Simulation summary

When SiGe (F-43m) with 6.25% of the Ge atoms replaced by Sn (1.5×10²¹ cm⁻³) (periodically doped ordered alloy, neutral impurities, r2SCAN cell parameters from before doping, excluding SOC) is calculated with TASK on r²SCAN geometries (remark: the same calculation in HSE06 missed its lab check), the computed change in the band gap on doping (between the host-like band edges) is -0.049 eV. We ran LAK on r²SCAN geometries on InP (F-43m) with S on 6.25% of the P sites (1.2×10²¹ cm⁻³) (periodic array of neutral dopants, at the undoped r2SCAN+rVV10 lattice, no spin-orbit coupling) (remark: the same calculation in HSE06 missed its lab check) and found that its computed change in the band gap on doping (between the host-like band edges) is -0.090 eV. We ran TASK on r²SCAN geometries on SiGe (F-43m) at a substitutional Sb doping level of 8.7×10²⁰ cm⁻³ (Ge-site dopant fraction x = 3.7%) (periodically doped ordered alloy, neutral impurities, r2SCAN cell parameters from before doping, excluding SOC) (remark: the same calculation in HSE06 missed its lab check) and found that its computed change in the band gap on doping (between the host-like band edges) is -0.036 eV. When In2O3 (space group Ia-3) with 6.25% of the In atoms replaced by Ti (1.9×10²¹ cm⁻³) (periodic supercell, dopant charge state q = 0, site next to 6 O, undoped r2SCAN cell parameters, site point group 2, SOC not included) is calculated with LAK on r²SCAN geometries (remark: the same calculation in HSE06 missed its lab check; another form is close in energy, and other methods may prefer it), the computed change in the band gap on doping (between the host-like band edges) is 0.170 eV. When Se-substituted GaN (P63mc, N-site dopant fraction 2.78%, dopant concentration 1.2×10²¹ cm⁻³) (periodically doped with neutral impurities, r2SCAN cell parameters from before doping, excluding SOC) is calculated with HSE06 on r²SCAN geometries (remark: this method missed its lab check), the computed change in the band gap on doping (between the host-like band edges) is -0.140 eV. We ran r2SCAN meta-GGA on R3m InGaZnO4 with 11.1% of the In atoms replaced by Si (1.4×10²¹ cm⁻³) (non-SOC calculation, crystal with distinct Ga and Zn layers, ordered array of charge-neutral dopants, undoped lattice constants from r2SCAN) (remark: the same calculation in HSE06 missed its lab check) and found that its computed change in the band gap on doping (between the host-like band edges) is -0.136 eV. We ran r2SCAN meta-GGA on beryllium-doped P6₃mc GaN with 1.39% substitution on the gallium sublattice (6.1×10²⁰ dopant atoms/cm³) (periodically doped with neutral impurities, r2SCAN cell parameters from before doping, excluding SOC) (remark: the same calculation in HSE06 missed its lab check) and found that its computed change in the band gap on doping (between the host-like band edges) is -0.009 eV. We ran TASK on r²SCAN geometries on Si (Fd-3m) with Al on 1.56% of the Si sites (7.7×10²⁰ cm⁻³) (periodic array of neutral dopants, at the undoped r2SCAN lattice, no spin-orbit coupling) (remark: the same calculation in HSE06 missed its lab check) and found that its computed change in the band gap on doping (between the host-like band edges) is -0.072 eV.